Within MACE-MPA-0 (machine-learned potential), Cu₂GaS₃ in #8 is found to have an atomic volume of 18.8 Å³/atom. FrBiBr₆ in #148 (+0.75% (112̄0) biaxial strain) was studied in DFT-r2SCAN, where its atomic volume equals 37.8 Å³/atom. NbW₂Mo₉ in #71 was studied in r2SCAN+SOC, where its atomic volume equals 15.9 Å³/atom. Within PET-OMat-S (machine-learned potential), Mg₅S₃Se₂ in #119 is found to have an atomic volume of 24.6 Å³/atom.